First-principles data

At the PBEsol ΔSCF on r²SCAN+rVV10 geometries level, a surface Mo atom (bonded to 10 Mo, and to N of the adsorbate; 0.1 Å above the adsorbate-free surface's top heavy atom; one of 3 alike) beside the adsorbed product of the step NH2* → NH* + H* (earlier: NH2 is adsorbed alone) on bare Mo(110) slab (adsorbed at a surface density of 0.89 × 10¹⁴ per cm²) (remark: the product may have lower forms) shows a core-level Mo 3d5/2 binding energy (from the Fermi level, calibrated to one measured line) of 227.88 eV and a core-level Mo 3d5/2 binding-energy shift (relative to the substrate's own line) of -0.02 eV.